{"formula": "rearranged form of fluorinated β-Ga2O3(010), with terminal F and bridging F", "case": "recoil ejection of O from the surface, kick along the outward normal to the O atom, which has 4 O-Ga bonds to the surface and lies 3.01 Å below the highest atom, 1.37 nm² cell at 0 K", "xc": "r2SCAN molecular dynamics", "remark": "not checked against measurements; it probably has to squeeze past another atom", "minimum recoil kinetic energy needed to escape the surface [eV]": 11.3, "threshold recoil energy as a multiple of the removal energy without relaxation": 1.36}
{"formula": "monoclinic-phase HfO2 (-111), bare prior to replacing O with 2 Br (3.1 per square nanometre)", "case": "recoil ejection of HfBr from the surface, kick along the outward surface normal applied to HfBr as a unit, bridging ligands included, 4 Hf-O, 1 Hf-Br and 1 Br-Hf surface bonds, Hf 2.50 Å beneath the topmost atom, 1.31 nm² supercell, T = 0 K", "xc": "r2SCAN molecular dynamics", "remark": "not checked against measurements; may be off, as the trajectory didn't conserve energy well; it probably has to squeeze past another atom; the threshold for a recoil of one of its atoms alone could be quite different", "Eth for ejection of Hf as HfBrO2 [eV]": 26.4}
{"formula": "H-capped Si0.5Ge0.5(100)-(2×1) surface (one H per dimer atom) to which 6.5 O per nm² have been added", "case": "recoil ejection of SiHO2 from the surface, kick along the outward normal to the group SiHO2 as a whole with ligands that it shared with its neighbours, which has 1 Si-O, 1 O-Ge and 1 O-Si bonds to the surface and whose Si lies 1.21 Å below the highest atom, 1.22 nm² cell at 0 K", "xc": "r2SCAN molecular dynamics", "remark": "not checked against measurements; the threshold for a recoil of one of its atoms alone could be quite different", "minimum recoil kinetic energy needed to escape the surface [eV]": 15.4, "threshold recoil energy as a multiple of the removal energy without relaxation": 1.26}
{"formula": "initially clean Cu(111) surface with F at a coverage of 6.1 × 10¹⁴ cm⁻²", "case": "recoil ejection of F from the surface, outermost F atom with 3 F-Cu bonds to the surface, recoil along the outward surface normal, 0.66 nm² cell, 0 K", "xc": "r2SCAN molecular dynamics", "remark": "this method missed its lab check on differences between elements' cohesive energies", "minimum recoil kinetic energy needed to escape the surface [eV]": 4.17, "threshold recoil energy as a multiple of the removal energy without relaxation": 1.04}
{"formula": "fluorinated bixbyite In2O3(111), with 10.1 F per nm²", "case": "recoil ejection of O from the surface, O knocked outward at 0° to the surface normal, starting 1.27 Å below the highest atom, 3 O-In bonds to the substrate, 1.78 nm² supercell at 0 K", "xc": "r2SCAN molecular dynamics", "remark": "not checked against measurements", "minimum recoil kinetic energy needed to escape the surface [eV]": 7.01, "threshold recoil energy as a multiple of the removal energy without relaxation": 1.08}
{"formula": "reconstructed adsorbate-free β-Si3N4(0001)", "case": "recoil ejection of Si from the surface, Si knocked outward at 0° to the surface normal, starting 0.66 Å below the highest atom, 3 Si-N bonds to the substrate, 1.50 nm² supercell at 0 K", "xc": "r2SCAN molecular dynamics", "remark": "not checked against measurements; a weaker kick sends it skimming sideways, and might free it in the end", "Eth for ejection of Si as SiN [eV]": 17.4}
{"formula": "(-111)-oriented hydroxylated monoclinic ZrO2 with 4.5 bridging OH per nm²", "case": "recoil ejection of Zr from the surface, Zr knocked outward at 0° to the surface normal, starting 2.05 Å below the highest atom, 6 Zr-O bonds to the substrate, 1.33 nm² supercell at 0 K", "xc": "r2SCAN molecular dynamics", "remark": "not checked against measurements; may be off, as the trajectory didn't conserve energy well; the free atom's calculated spin isn't the real one's; a weaker kick sends it skimming sideways, and might free it in the end", "Eth for ejection of Zr as ZrO2 [eV]": 22.0}
{"formula": "monolayer of MoS2, then modified (added F: 1.4 per nm²)", "case": "recoil ejection of SF2 from the surface, kick along the outward normal to the group SF2 as a whole, which has 3 S-Mo bonds to the surface and whose S lies 1.35 Å below the highest atom, 1.40 nm² cell at 0 K", "xc": "r2SCAN molecular dynamics", "remark": "not checked against measurements; may be off, as the trajectory didn't conserve energy well; the threshold for a recoil of one of its atoms alone could be quite different", "minimum recoil kinetic energy needed to escape the surface [eV]": 2.50, "threshold recoil energy as a multiple of the removal energy without relaxation": 0.88}
{"formula": "initially clean TiN(100) surface with F added to a coverage of 8.4 × 10¹⁴ cm⁻²", "case": "recoil ejection of TiF from the surface, entire TiF fragment knocked perpendicularly away from the surface, initially held by 5 Ti–N bonds with its Ti atom 1.77 Å lower than the highest atom, lateral cell area 0.71 nm², 0 K", "xc": "r2SCAN molecular dynamics", "remark": "not checked against measurements; a weaker kick sends it skimming sideways, and might free it in the end; the threshold for a recoil of one of its atoms alone could be quite different", "minimum recoil kinetic energy needed to escape the surface [eV]": 10.5, "threshold recoil energy as a multiple of the removal energy without relaxation": 1.27}
{"formula": "HCl-treated Si(110) (starting termination of one H per top Si, uptake of 3.2 HCl per nm²)", "case": "recoil ejection of H from the surface, primary knock-on atom H, 0.97 Å deeper than the outermost atom, 1 H–Si bond to the slab, directed along the normal toward vacuum, 1.25 nm² cell, 0 K", "xc": "r2SCAN molecular dynamics", "remark": "this method missed its lab check on differences between elements' cohesive energies", "minimum recoil kinetic energy needed to escape the surface [eV]": 4.06, "threshold recoil energy as a multiple of the removal energy without relaxation": 1.09}
{"formula": "pristine Ge(100) in the p(2×2) buckled-dimer reconstruction after an uptake of 18.8 O atoms nm⁻²", "case": "recoil ejection of GeO from the surface, whole-group outward normal kick of GeO (shared ligands counted), surface bonds 3 Ge-O + 1 O-Ge, Ge depth 1.11 Å below the highest atom, 1.28 nm² cell at 0 K", "xc": "r2SCAN molecular dynamics", "remark": "this method missed its lab check on differences between elements' cohesive energies; the threshold for a recoil of one of its atoms alone could be quite different", "Eth for ejection of Ge as GeO2 [eV]": 17.7}
{"formula": "initially clean Mo(110) surface with S at a coverage of 1.2 × 10¹⁴ cm⁻²", "case": "recoil ejection of S from the surface, outermost S atom with 4 S-Mo bonds to the surface, recoil along the outward surface normal, 0.84 nm² cell, 0 K", "xc": "r2SCAN molecular dynamics", "remark": "this method missed its lab check on differences between elements' cohesive energies", "minimum recoil kinetic energy needed to escape the surface [eV]": 6.58, "threshold recoil energy as a multiple of the removal energy without relaxation": 1.04}
{"formula": "OH-bearing amorphous Al2O3 in reconstructed form, with HF added at 5.4 per nm²", "case": "recoil ejection of H2O from the surface, outward-normal kick to the whole H2O, not covalently bound, O 0.96 Å below the topmost atom, 1.11 nm² surface cell at 0 K", "xc": "r2SCAN molecular dynamics", "remark": "not checked against measurements; may be off, as the trajectory didn't conserve energy well; a learned potential made the glass; the threshold for a recoil of one of its atoms alone could be quite different", "minimum recoil kinetic energy needed to escape the surface [eV]": 1.12, "threshold recoil energy as a multiple of the removal energy without relaxation": 0.92}
{"formula": "mixed NH2/NH3-terminated AlN(0001), 3:1 NH2:NH3 over the top Al atoms", "case": "recoil ejection of H from the surface, outermost H atom with 1 H-N bond to the surface, recoil along the outward surface normal, 1.00 nm² cell, 0 K", "xc": "r2SCAN molecular dynamics", "remark": "not checked against measurements", "minimum recoil kinetic energy needed to escape the surface [eV]": 5.59, "threshold recoil energy as a multiple of the removal energy without relaxation": 1.13}
{"formula": "a-Si2N2O with 1.7 NH2/nm², 3.4 OH/nm² and 3.4 NH/nm²", "case": "recoil ejection of Si(NH2) from the surface, outward-normal kick to the whole Si(NH2) group, 2 Si-O and 1 Si-N bonds to the surface, Si 2.33 Å below the highest atom, 1.18 nm² cell, 0 K", "xc": "r2SCAN molecular dynamics", "remark": "not checked against measurements; a weaker kick sends it skimming sideways, and might free it in the end; a learned potential made the glass; the threshold for a recoil of one of its atoms alone could be quite different", "minimum recoil kinetic energy needed to escape the surface [eV]": 21.0, "threshold recoil energy as a multiple of the removal energy without relaxation": 1.46}
{"formula": "bare low-quartz SiO2(0001), reconstructed with surface siloxane bridges, plus 7.0 added HCl per nm²", "case": "recoil ejection of H from the surface, kick along the outward normal to the H atom and not to its ligands, which has 1 H-Cl bond to the surface or its ligands and lies 0.05 Å below the highest atom, 1.44 nm² cell at 0 K", "xc": "r2SCAN molecular dynamics", "remark": "not checked against measurements; a weaker kick sends it skimming sideways, and might free it in the end", "minimum recoil kinetic energy needed to escape the surface [eV]": 5.99, "threshold recoil energy as a multiple of the removal energy without relaxation": 1.31}
{"formula": "rearranged form of amorphous InGaZnO4 with OH, then modified (added HF: 3.4 per nm²)", "case": "recoil ejection of ZnF from the surface, kick along the outward normal to the group ZnF as a whole with ligands that it shared with its neighbours, which has 3 Zn-O and 1 F-Zn bonds to the surface and whose Zn lies 1.29 Å below the highest atom, 1.16 nm² cell at 0 K", "xc": "r2SCAN molecular dynamics", "remark": "not checked against measurements; may be off, as the trajectory didn't conserve energy well; a learned potential made the glass; the threshold for a recoil of one of its atoms alone could be quite different", "Eth for ejection of Zn as ZnF(OH) [eV]": 8.47}